DFT results

glassy Ge34Sb34Te32 (at.%) | r2SCAN+rVV10 (remark: a learned potential made the glass; its conductivities tend to be high) | glass-limit thermal conductivity at 300 K from Cahill's formula 0.32 W/mK | glass-limit thermal conductivity from Cahill's formula for T ≫ Θ_D 0.33 W/mK | v_L 2.70 km s⁻¹ | transverse acoustic velocity 1.52 km s⁻¹
glassy (SiO2)0.802(P2O5)0.138(Al2O3)0.06 | r2SCAN+rVV10 (remark: a learned potential made the glass; the cells have voids) | average Z*(Al) 2.74 e | average Z*(O) -1.58 e | average Z*(P) 3.41 e | average Z*(Si) 3.29 e
glassy Ge43Te33Se24 (at.%) | r2SCAN+rVV10 (remark: a learned potential made the glass) | phonon heat capacity C_v(500 K) in the harmonic approximation 0.266 J/(g K) | phonon heat capacity C_v(600 K) in the harmonic approximation 0.268 J/(g K)
glassy (HfO2)0.846(La2O3)0.099(BaO)0.055 | r2SCAN+rVV10 (remark: a learned potential made the glass; this method failed its lab check; its conductivities tend to be low) | thermal conductivity at 600 K from Allen-Feldman theory 0.860 W/mK
glassy In20Te80 (at.%) | r2SCAN+rVV10 (remark: a learned potential made the glass) | phonon heat capacity C_v(100 K) in the harmonic approximation 0.168 J/(g K) | phonon heat capacity C_v(150 K) in the harmonic approximation 0.184 J/(g K) | phonon heat capacity C_v(200 K) in the harmonic approximation 0.190 J/(g K) | phonon heat capacity C_v(250 K) in the harmonic approximation 0.194 J/(g K) | phonon heat capacity C_v(300 K) in the harmonic approximation 0.195 J/(g K) | phonon heat capacity C_v(400 K) in the harmonic approximation 0.197 J/(g K)
glassy Ge21Te12Se47S20 (at.%) | r2SCAN+rVV10 (remark: a learned potential made the glass; this method failed its lab check; its conductivities tend to be low) | thermal conductivity at 100 K from Allen-Feldman theory 0.117 W/mK | thermal conductivity at 150 K from Allen-Feldman theory 0.124 W/mK | thermal conductivity at 200 K from Allen-Feldman theory 0.127 W/mK | thermal conductivity at 250 K from Allen-Feldman theory 0.128 W/mK | thermal conductivity at 400 K from Allen-Feldman theory 0.130 W/mK | thermal conductivity at 500 K from Allen-Feldman theory 0.131 W/mK
glassy (Ta2O5)0.591(La2O3)0.155(HfO2)0.182(Bi2O3)0.073 | r2SCAN with HSE06's shift (remark: a learned potential made the glass) | calculated Tauc band gap 4.650 eV | refractive index (633 nm) 2.111
amorphous Zr61Sr39 oxynitride with 48% N | r2SCAN with HSE06's shift (remark: a learned potential made the glass) | calculated Tauc band gap 3.038 eV | refractive index (633 nm) 2.304
non-crystalline Fe74Hf11B15 (at.%) | DFT-r2SCAN (remark: a learned potential made the glass) | ρ 8.725 g/cc | mean number of nearest neighbours 12.235 | average distance between bonded atoms 2.567 Å | E_form 0.006 eV per atom
glassy Si (2.285 g/cm3) | r2SCAN+rVV10 (remark: a learned potential made the glass; this method failed its lab check; its conductivities tend to be low) | κ_AF(300 K) 0.833 W/mK | thermal diffusivity coefficient at 300 K 0.504 mm²/s
glassy (HfO2)0.422(Lu2O3)0.205(ZrO2)0.373 | r2SCAN+rVV10 (remark: a learned potential made the glass) | average Z*(Hf) 4.94 e | average Z*(Lu) 3.76 e | average Z*(O) -2.49 e | average Z*(Zr) 5.02 e
glassy Al25Hf12.5O62.5 (at.%), In_Hf, site average | DFT-HSE06 (remark: this method missed its lab check; a learned potential made the glass) | E_vert(0→-1) referenced to the valence band maximum 3.14 eV | energy separation from the vertical 0 → -1 level up to the conduction band edge 2.59 eV | E_vert(-2→-1) referenced to the valence band maximum 3.09 eV | energy separation from the vertical -2 → -1 level up to the conduction band edge 2.64 eV | E_vert(-3→-2) referenced to the valence band maximum 2.68 eV | energy separation from the vertical -3 → -2 level up to the conduction band edge 3.05 eV
glassy (Nb2O5)0.222(Ta2O5)0.044(TeO2)0.734 | r2SCAN+rVV10 (remark: a learned potential made the glass) | glass-limit thermal conductivity at 300 K from Cahill's formula 0.71 W/mK | glass-limit thermal conductivity from Cahill's formula for T ≫ Θ_D 0.75 W/mK | v_L 3.79 km s⁻¹ | transverse acoustic velocity 2.18 km s⁻¹
amorphous ZrO2, C on Zr's site, mean over sites | DFT-r2SCAN (remark: the same calculation in HSE06 failed its lab check; a learned potential made the glass) | (+/0) donor level above the valence band 0.43 eV | (0/-) acceptor level above the valence band 3.88 eV | (-/2-) double acceptor level above the valence band 2.80 eV | (0/2-) transition level above the valence band 3.34 eV
glassy (ZnO)0.802(In2O3)0.198 | r2SCAN+rVV10 (remark: a learned potential made the glass) | optical relative permittivity ε_opt 4.49 | static dielectric constant 14.7
glassy Al0.48La0.23B0.16Si0.13O0.935N0.42 | r2SCAN+rVV10 (remark: a learned potential made the glass) | v_L 6.17 km s⁻¹ | transverse acoustic velocity 3.36 km s⁻¹
glassy (ZrO2)0.438(HfO2)0.26(TiO2)0.26(Ta2O5)0.042 | r2SCAN+rVV10 (remark: a learned potential made the glass) | average Z*(Hf) 5.15 e | average Z*(O) -2.54 e | average Z*(Ta) 5.92 e | average Z*(Ti) 4.84 e | average Z*(Zr) 5.26 e
amorphous Co74Ge13Sc13 | DFT-r2SCAN (remark: a learned potential made the glass) | phonon heat capacity C_v(100 K) in the harmonic approximation 0.245 J/(g K) | phonon heat capacity C_v(150 K) in the harmonic approximation 0.323 J/(g K) | phonon heat capacity C_v(200 K) in the harmonic approximation 0.361 J/(g K) | phonon heat capacity C_v(250 K) in the harmonic approximation 0.382 J/(g K) | phonon heat capacity C_v(300 K) in the harmonic approximation 0.393 J/(g K) | phonon heat capacity C_v(400 K) in the harmonic approximation 0.406 J/(g K)
glassy SiO0.511N0.992 | r2SCAN+rVV10 (remark: a learned potential made the glass) | phonon heat capacity C_v(100 K) in the harmonic approximation 0.175 J/(g K) | phonon heat capacity C_v(150 K) in the harmonic approximation 0.326 J/(g K) | phonon heat capacity C_v(200 K) in the harmonic approximation 0.465 J/(g K) | phonon heat capacity C_v(250 K) in the harmonic approximation 0.589 J/(g K) | phonon heat capacity C_v(300 K) in the harmonic approximation 0.693 J/(g K) | phonon heat capacity C_v(400 K) in the harmonic approximation 0.852 J/(g K)
glassy (TiO2)0.29(BaO)0.27(ZrO2)0.24(HfO2)0.2 | DFT-r2SCAN (remark: a learned potential made the glass) | static dielectric constant 18.082
glassy Sr20Ti20O60 (at.%), H_i, site average | DFT-HSE06 (remark: this method failed its lab check; a learned potential made the glass; only 3 of 6 sites gave a value) | U_eff (q = 0) 0.05 eV
glassy Y0.38Al0.34Hf0.28O0.753N0.591 | r2SCAN+rVV10 (remark: a learned potential made the glass; this method failed its lab check; its conductivities tend to be low) | thermal conductivity at 600 K from Allen-Feldman theory 0.944 W/mK
amorphous La36Ti35Al29 oxide | r2SCAN with HSE06's shift (remark: a learned potential made the glass) | calculated Tauc band gap 4.560 eV | refractive index (633 nm) 2.042
glassy HfO2–ZrO2 (61 mol% HfO2, 39 mol% ZrO2) | r2SCAN+rVV10 (remark: a learned potential made the glass) | ρ 7.890 g/cc | Young's modulus E 145.184 GPa | average cation coordination 6.415 | average distance between bonded atoms 2.113 Å | E_form -3.696 eV per atom
glassy (Al2O3)0.375(SiO2)0.529(B2O3)0.096 | r2SCAN with HSE06's shift (remark: a learned potential made the glass) | calculated Tauc band gap 6.247 eV | refractive index (633 nm) 1.559
amorphous Si66Ba34 oxide | r2SCAN+rVV10 (remark: a learned potential made the glass; this method failed its lab check; its conductivities tend to be low) | κ_AF(300 K) 0.538 W/mK | thermal diffusivity coefficient at 300 K 0.304 mm²/s
amorphous As23Ge11Se66 | r2SCAN+rVV10 (remark: a learned potential made the glass; this method failed its lab check; its conductivities tend to be low) | κ_AF(300 K) 0.142 W/mK | thermal diffusivity coefficient at 300 K 0.108 mm²/s
glassy Ge38S62 (at.%) | r2SCAN+rVV10 (remark: a learned potential made the glass) | ρ 3.00 g/cc
glassy Al0.74Y0.16B0.1O0.614N0.59 | r2SCAN with HSE06's shift (remark: a learned potential made the glass) | calculated Tauc band gap 4.285 eV | refractive index (633 nm) 1.947
non-crystalline Zr67W28Si5 (at.%) | DFT-r2SCAN (remark: a learned potential made the glass; not converged) | Seebeck coefficient at 300 K 2.6 μV/K
glassy Nb28.57O71.43 (at.%), Zr_Nb | DFT-HSE06 (remark: this method failed its lab check; a learned potential made the glass; the carrier often lies away from the defect) | standard deviation of the (-1/-2) charge transition level above the VBM across sites 0.17 eV
glassy Ge30Te57Se13 (at.%) | r2SCAN+rVV10 (remark: a learned potential made the glass) | ρ 5.227 g/cc | Young's modulus E 20.528 GPa | mean number of nearest neighbours 2.640 | average distance between bonded atoms 2.624 Å | E_form 0.016 eV per atom